First-principles data

| Formula | Symmetry | Case | Functional | Remark | Result |
|---|---|---|---|---|---|
| amorphous HfO<sub>2</sub> with 6.7 OH/nm² | - | tetrakis(dimethylamido)hafnium adsorbed on a full inhibitor layer of hexamethyldisilazane (bound by SiMe3(NHSiMe3) + H* → SiC3H9* + SiC3H11N; 2.5 per nm²), less one molecule per cell,, A = 1.19 nm² per cell | ωB97M-V//r2SCAN+rVV10 | not checked against measurements; one patch of a glass that a learned potential made | molecular adsorption energy (negative if bound) -1.14 eV |
| wurtzite GaN with 8.33% La on the cation sublattice | - | uniform switching path through layered-hexagonal, (0001) film, ε<sub>biax</sub> = +3%, one quasirandom Ga<sub>44</sub>La<sub>4</sub>N<sub>48</sub> cell | r2SCAN meta-GGA | the same calculation in r2SCAN+rVV10 missed its lab check; real films switch at far lower fields | intrinsic coercive field from the path's steepest slope (forward) 32.7 MV/cm; intrinsic coercive field from the path's steepest slope (backward) 32.6 MV/cm |
| costibite (CoSbS) | - | r2SCAN-optimized geometry with lattice parameters a < b < c | PBEsol + Boltzmann transport with a constant mean free path | the same calculation in r2SCAN missed its lab check; it has a gap, or nearly one, in some functional, so may be no metal | apparent carrier density from the size of the mean Hall coefficient at 295 K 0.451 ×10²² cm⁻³; Hall mobility at 295 K per nm of mean free path 1.53 cm²/(V s) |
| amorphous InGaZnO4 (cooled at 270 K/ps) | - | Zn atom (bonded to 4 O; to 5 O without the defect; 2.53 Å from the defect) at an O vacancy (charge 0; the missing O was bonded to 1 In, 1 Ga and 1 Zn; nearest metals Ga at 1.6 Å, In at 2.4 Å, Zn at 2.5 Å, Zn at 2.8 Å and In at 3.0 Å) | LAK on r2SCAN geometries | such values missed their lab check; a learned potential made the glass; it may ionize in a larger cell | quadrupole coupling C_Q of ⁶⁷Zn 42.5 MHz |
| Si(110) slab with H atoms on the remaining surface sites | - | band of the Ge-Si stretch of SiH3 bonded to Ge (2 modes per cell) at the reacting site after the step Si2H6(g) → SiH3* + SiH3* (at two bonded surface atoms (bare Ge and bare Ge)), in-plane cell area of 1.3 nm² | rev-vdW-DF2 | not checked against measurements; the product may have lower forms | infrared intensity (per cell, field normal to the surface) 0.0 km/mol |
| C₃≡Si• centre near the nitrided SiO<sub>2</sub>/4H-SiC interfaces on the polar faces | - | 0.7 Å into the 4H-SiC from interface 1, the Si face, (0001), of 4H-SiC against nitrided SiO2, total charge 0, reaction: Si• + HF → Si-F + H | RPBE + transition-state theory with a kT/h prefactor | one path at one site in one model; the reactants have a lower arrangement; not checked against measurements | log10 of the zero-point-corrected forward rate per second (at 125 °C) 4.6; log10 of the zero-point-corrected forward rate per second (at 400 °C) 8.2 |
| prereaction complex for WF<sub>6</sub>(g) + SiH(NH<sub>2</sub>)<sub>3</sub>(g) → WHF<sub>5</sub>(g) + SiF(NH<sub>2</sub>)<sub>3</sub>(g) | - | singlet; second reactant: a molecular model of a hydride on nitride; surface modeled: silicon nitride | ωB97X-D3(BJ) | - | Si-F distance (bond that the reaction forms) 2.78 Å; Si-F Mayer bond order (bond that the reaction forms) 0.04 |
| SiCl<sub>2</sub>F* → SiCl<sub>2</sub>* + F* step on the Si-terminated IrSi(011) slab (axes b < a < c) | - | - | r2SCAN+rVV10//rev-vdW-DF2 | not checked against measurements | reaction energy (each species adsorbed separately) -0.57 eV |
| N occupying the oxygen site in a-In<sub>2</sub>O<sub>3</sub> | - | O position with first-shell In at 2.07, 2.08, 2.14 Å in the undefected host, E<sub>F</sub> at the CB minimum, (1/2)N<sub>2</sub> and (1/2)O<sub>2</sub> as energy references | HSE06 (relaxed in HSE06) | a learned potential made the glass; not checked against measurements, and a related check on crystals missed; one site in one model | formation energy (charge +1) 5.07 eV; formation energy (charge 0) 4.59 eV; formation energy (charge -1) 4.59 eV |
| O-vacancy defect in an a-In-Ga-O film composition of In:Ga = 1:2 (atomic) | - | independent structural model 1 with 180 atoms | DD-PBE0 + transition-state theory with r2SCAN prefactors | a learned potential made the glass; not checked against measurements; a lower path may be missing | activation energy of the defect's diffusivity (charge +2, 100 to 400 °C) 1.42 eV; log10 of the diffusivity's Arrhenius prefactor in cm²/s (charge +2, 100 to 400 °C) 0.3 |
| amorphous Ta2O5 with 4.7 OH per nm² | - | H2 adsorbed on a full inhibitor layer of acetylacetone (enol) (bound by Hacac + OH* → C5H7O2* + H2O; 3.1 per nm²), 1.27 nm² cell | ωB97M-V//r2SCAN+rVV10 | r2SCAN+rVV10 missed its lab check on layers' densities and losses; one patch of a glass that a learned potential made; the slab has a lower form | molecular adsorption energy (negative if bound) -0.11 eV |
| amorphous In-Ga-Zn-O (In:Ga:Zn = 2:2:1) | - | In atom (bonded to 6 O at 2.05 to 2.31 Å), pristine structure from quench run 2 | r2SCAN meta-GGA | such values missed their lab check, which had only other elements; a learned potential made the glass | quadrupole coupling C_Q of ¹¹⁵In 184 MHz; field-gradient asymmetry η 0.78 |
| pristine (100) surface of TiN | - | reaction [C4H10O3P]* + Mo(cht)(CO)3 → [C4H10O3P]Mo(cht)(CO)2* + CO (Mo(cht)(CO)3 = tricarbonyl(cycloheptatriene)molybdenum) at a full inhibitor layer of butylphosphonic acid (bound by BuPO3H2 → PC4H10O3* + ½ H2; 5.6 per nm²), less one molecule per cell,, A = 1.78 nm² per cell | rev-vdW-DF2//r2SCAN+rVV10 | not checked against measurements; a higher saddle may lie on the way; a spectator ligand has slipped on or left its metal; its electronic state is in doubt | activation barrier (from the adsorbed state) 3.83 eV |
| TiZrPb<sub>2</sub>O<sub>6</sub> | R3m | point defect H<sub>i</sub> | HSE06 hybrid DFT | a lower state may be missing | highest stable charge 1 e; lowest stable charge -1 e |
| the gas-phase reaction InH3(OMe2) → InH3 + Me2O | - | - | a collision-limit estimate on r2SCAN-D4//PBE0-D3(BJ) | not checked against measurements | log10 of an upper bound on the high-pressure rate constant in s⁻¹ (200 °C) 9.9; log10 of an upper bound on the high-pressure rate constant in s⁻¹ (300 °C) 11.0; log10 of an upper bound on the high-pressure rate constant in s⁻¹ (400 °C) 11.7 |
| Nb–Ta pair (neutral atoms, isolated) | - | lowest-energy state found, zero impact parameter, as a function of c.m. collision energy | scalar-relativistic MP2 | not checked against measurements; lacks spin-orbit coupling, which matters here; far from CCSD(T), as second order isn't enough | distance of closest approach (at 1 eV) 1.600 Å; distance of closest approach (at 3 eV) 1.567 Å; distance of closest approach (at 10 eV) 1.484 Å; distance of closest approach (at 30 eV) 1.347 Å |